DFT results

Y4Pd2ZnGa (space group R-3m) / PET-OMat-S (machine-learned potential) / elastic modulus C44: 19.67 GPa / Poisson's ratio from the Hill-averaged bulk and shear moduli: 0.363 / vL (polycrystal): 3.950 km s⁻¹ / transverse wave speed cT in a polycrystalline solid: 1.831 km s⁻¹ / θD from elastic constants: 217.8 K
Co3NiCu2 (space group P4mm) / PET-OMat-S (machine-learned potential) / elastic modulus C44: 108.7 GPa / Poisson's ratio from the Hill-averaged bulk and shear moduli: 0.307 / vL (polycrystal): 5.480 km s⁻¹ / transverse wave speed cT in a polycrystalline solid: 2.892 km s⁻¹ / θD from elastic constants: 430.7 K
Ni7AuSn8 (space group P-3m1) / SevenNet-0 (machine-learned potential) / elastic modulus C44: 31.52 GPa / Poisson's ratio from the Hill-averaged bulk and shear moduli: 0.396 / vL (polycrystal): 3.823 km s⁻¹ / transverse wave speed cT in a polycrystalline solid: 1.588 km s⁻¹ / θD from elastic constants: 203.1 K
Mn2Fe9Co (space group P-6m2) / PET-OMat-S (machine-learned potential) / elastic modulus C44: 108.9 GPa / Poisson's ratio from the Hill-averaged bulk and shear moduli: 0.202 / vL (polycrystal): 6.137 km s⁻¹ / transverse wave speed cT in a polycrystalline solid: 3.752 km s⁻¹ / θD from elastic constants: 567.9 K
W6Os7 (space group R-3m) / PET-OMat-S (machine-learned potential) / elastic modulus C44: 69.23 GPa / Poisson's ratio from the Hill-averaged bulk and shear moduli: 0.363 / vL (polycrystal): 4.774 km s⁻¹ / transverse wave speed cT in a polycrystalline solid: 2.217 km s⁻¹ / θD from elastic constants: 297.1 K
SrGdF5 (space group P4/mmm) / SevenNet-0+D3(BJ) (machine-learned potential) / elastic modulus C44: 47.47 GPa / Poisson's ratio from the Hill-averaged bulk and shear moduli: 0.290 / vL (polycrystal): 4.894 km s⁻¹ / transverse wave speed cT in a polycrystalline solid: 2.659 km s⁻¹ / θD from elastic constants: 370.4 K
CsRbHg2SbP (space group P-3m1) / GGA-PBEsol / elastic modulus C44: 11.13 GPa / Poisson's ratio from the Hill-averaged bulk and shear moduli: 0.254 / vL (polycrystal): 2.751 km s⁻¹ / transverse wave speed cT in a polycrystalline solid: 1.579 km s⁻¹ / θD from elastic constants: 160.7 K
Hf4Pt4InGaSb2 (space group I-4) / PET-OMat-S (machine-learned potential) / elastic modulus C44: 68.64 GPa / Poisson's ratio from the Hill-averaged bulk and shear moduli: 0.307 / vL (polycrystal): 4.178 km s⁻¹ / transverse wave speed cT in a polycrystalline solid: 2.207 km s⁻¹ / θD from elastic constants: 265.5 K
AgPd2Sn4 (space group R-3m) / PET-OMat-S (machine-learned potential) / elastic modulus C44: 21.22 GPa / Poisson's ratio from the Hill-averaged bulk and shear moduli: 0.388 / vL (polycrystal): 3.379 km s⁻¹ / transverse wave speed cT in a polycrystalline solid: 1.447 km s⁻¹ / θD from elastic constants: 171.5 K
Ir5Al7 (space group P3m1) / SevenNet-0 (machine-learned potential) / elastic modulus C44: 52.10 GPa / Poisson's ratio from the Hill-averaged bulk and shear moduli: 0.392 / vL (polycrystal): 5.258 km s⁻¹ / transverse wave speed cT in a polycrystalline solid: 2.217 km s⁻¹ / θD from elastic constants: 304.5 K
Ni6RhCo (space group P4/mmm) / MACE-MPA-0 (machine-learned potential) / elastic modulus C44: 134.1 GPa / Poisson's ratio from the Hill-averaged bulk and shear moduli: 0.303 / vL (polycrystal): 6.114 km s⁻¹ / transverse wave speed cT in a polycrystalline solid: 3.249 km s⁻¹ / θD from elastic constants: 479.6 K
Ni4Zn3 (space group I4/mmm) / PET-OMat-S (machine-learned potential) / elastic modulus C44: 69.41 GPa / Poisson's ratio from the Hill-averaged bulk and shear moduli: 0.341 / vL (polycrystal): 4.897 km s⁻¹ / transverse wave speed cT in a polycrystalline solid: 2.405 km s⁻¹ / θD from elastic constants: 351.1 K